{"formula": "orthorhombic Cu5Au3", "sg": "Cmmm", "xc": "DFT-HSE06", "density of states within about 0.4 eV of the Fermi level [states/eV per atom]": 0.212}